Calculated properties

Fe3O2Br5 [Cm] was studied in r2SCAN+U+rVV10, where its net spin moment equals 0.00 Bohr magnetons per atom.